Computed values

r²SCAN with semicore states run on a-InGaZnO₄ at a low density of 4.75 g/cm³, O atom (bonded to 1 In and 2 Ga at 1.86 to 2.12 Å), pristine, quenched model 6 (remark: such values missed their lab check; a learned potential made the glass) finished: ¹⁷O C_Q = 5.10 MHz